First-principles data

PET-OMat-S (machine-learned potential) run on MgScCuZn [F-43m] (remark: without LO-TO splitting) finished: top zone-centre optical mode = 254 cm⁻¹
LDA run on ferroelectric lithium metaniobate, substitutional Zn impurity at the Li site (Zn_Li), 1 in 8 finished: calculated widest band gap in the vicinity of the Fermi level = 2.987 eV, calculated highest occupied to lowest unoccupied eigenvalue gap = 0.000 eV; vs experimental value: undoped LiNbO3 (R3c): band gap 4.0 eV (approximate)
r²SCAN run on ScHf2Fe9 [R-3m], neutral Hf vacancy defect (Vac_Hf), 36-atom cell finished: average outward displacement of the defect's nearest neighbors = 0.008 Å, maximum change in position of a host atom = 0.156 Å
HSE run on Zr4ZnGa [I422], Al substituting for Ga, 1 in 4 finished: energy of substitution = 0.39 eV
HSE run on Ta3Nb5 [P4/mmm], (110) surface, 6.9 Å film finished: WF = 4.76 eV
GGA-PBEsol run on Ru2PtGa3 [P4/mmm], neutral Pt vacancy, 24-atom cell finished: density of states N(E) averaged over approximately E_F ± 0.4 eV = 0.540 states/eV per atom
PET-MAD-S 1.6 (machine-learned potential) run on Sr3YIr8 [Cm], neutral He in an interstitial position (He_i), 36-atom cell, from the pure elements finished: defect formation enthalpy ΔH_f = 2.70 eV
r²SCAN run on FrCs3H4O4 [P1] finished: Debye characteristic temperature from elastic data = 181.1 K
HISS run on FePd6Zn5 [C2/m] finished: calculated band-gap energy = 0.00 eV
HSE run on TiIr5 [Cmmm], (100)-oriented surface, 7.6 Å film finished: calculated band-gap energy = 0.00 eV
GGA-PBEsol run on Ba2SrRuO5 [Immm] finished: density of states N(E) averaged over approximately E_F ± 0.4 eV = 0.384 states/eV per atom, spin polarisation of the electronic states near the Fermi level = -11.34 %, largest local spin magnetic moment μ_spin = 0.337 μ_B
r²SCAN run on La8Bi3Te4Se [R-3m] finished: density of states N(E) averaged over approximately E_F ± 0.4 eV = 0.549 states/eV per atom